First-principles data

[a fit to the RPA's screening (on r2SCAN's bands)] thiogallate-type cadmium aluminum selenide: inverse range of the screening = 1.19 Å⁻¹
[a fit to the RPA's screening (on r2SCAN's bands)] rhombohedral aluminium carbide (R-3m, rhombohedral): inverse range of the screening = 1.33 Å⁻¹
[a fit to the RPA's screening (on r2SCAN's bands)] AgCdInS3 (P1, triclinic): inverse range of the screening = 1.22 Å⁻¹
[a fit to the RPA's screening (on r2SCAN's bands)] B1 table salt: inverse range of the screening = 1.25 Å⁻¹
[a fit to the RPA's screening (on r2SCAN's bands)] CdIBr (P-3m1, trigonal): inverse range of the screening = 1.20 Å⁻¹
[a fit to the RPA's screening (on r2SCAN's bands)] Cs3Pb2F11 (I4/mmm): inverse range of the screening = 1.29 Å⁻¹
[a fit to the RPA's screening (on r2SCAN's bands)] Rb2P2S6 (Immm): inverse range of the screening = 1.23 Å⁻¹
[a fit to the RPA's screening (on r2SCAN's bands)] SrCa2Sb2 (P-3m1, trigonal): inverse range of the screening = 1.11 Å⁻¹
[a fit to the RPA's screening (on r2SCAN's bands)] BaMg2Bi2 (P-3m1, trigonal): inverse range of the screening = 1.08 Å⁻¹
[a fit to the RPA's screening (on r2SCAN's bands)] CsCaSb (P4/nmm, tetragonal): inverse range of the screening = 1.08 Å⁻¹
[a fit to the RPA's screening (on r2SCAN's bands)] LuOAt (P4/nmm, tetragonal): inverse range of the screening = 1.31 Å⁻¹
[a fit to the RPA's screening (on r2SCAN's bands)] Ag2BrCl (R-3m, rhombohedral): inverse range of the screening = 1.33 Å⁻¹
[a fit to the RPA's screening (on r2SCAN's bands)] demicheleite-(Br) (bismuth sulfide bromide) (Pnma, orthorhombic): inverse range of the screening = 1.21 Å⁻¹
[a fit to the RPA's screening (on r2SCAN's bands)] Ca4CdO5 (I4/m, tetragonal): inverse range of the screening = 1.44 Å⁻¹
[a fit to the RPA's screening (on r2SCAN's bands)] ZnAl2Se4 (I-4): inverse range of the screening = 1.20 Å⁻¹
[a fit to the RPA's screening (on r2SCAN's bands)] MgAl2Se2S2 (R-3m): inverse range of the screening = 1.26 Å⁻¹